DFT results

formula; space group; system; method; remark; energy of substitution [eV]
monoclinic WP4; C2/c; substitutional Te on the P site (TeP) (next to 2 P and 2 W), 1 out of 24; GGA-PBEsol; -; 2.42
LiNbO3-type ZnTiO3; R3c; Mn substituting for Ti, 1 in 8; r²SCAN; -; 4.17
Nb3Se4; P63/m; P substituting for Se (6-fold site), 1 in 24; r²SCAN; -; 0.11
triclinic Cd4Mg3Se2Te5; P1; substitutional Ga on the Cd site (GaCd) (site 1 of 4), 1 out of 8; AM05; doubtful: it includes the strain energy of another functional's geometry; 0.68
monoclinic KAs2; C2/m; substitutional Ba on the K site (BaK), 1 out of 12; rSCAN; doubtful: it includes the strain energy of another functional's geometry; -0.34
rhombohedral sodium metathioborate; R-3c; substitutional O on the S site (OS) (2-fold site), 1 out of 24; HSE; -; -3.03
chalcopyrite AIS; I-42d; substitutional W on the In site (WIn), 1 out of 8; HSE; doubtful: it includes the strain energy of another functional's geometry; 2.97
spinel VMg2O4; -; substitutional Pd on the vanadium site (Pd_V), 1 out of 4; r²SCAN; doubtful; 6.86
CaRh3O4; Pm-3n; F substituting for O, 1 in 16; GGA-PBEsol; -; 0.14
tetragonal Ir2BaB2; I4/mmm; substitutional O on the B site (OB), 1 out of 10; GGA-PBEsol; -; -2.80
tetragonal NiRhCa2Ge2; P-4m2; substitutional Pt on the Rh site (PtRh), 1 out of 4; SevenNet-0 (machine-learned potential); -; 0.02
Sr3BiO6; R-3; Sb substituting for Bi, 1 in 4; GGA-PBEsol; -; -2.51
Nb4SnC2P; P-6m2; Al substituting for Sn, 1 in 4; r2SCAN+SOC; -; -0.26
orthorhombic magnesium silicon nitride; -; substitutional Rh on the Mg site (RhMg), 1 out of 8; MACE-MPA-0 (machine-learned potential); -; 4.86
BaW2O6; C2/m; Nb substituting for W, 1 in 8; optB88-vdW; doubtful: it includes the strain energy of another functional's geometry; -1.86
CuGa3As2Te2; P-4m2; S substituting for As, 1 in 8; optPBE-vdW; doubtful; -0.07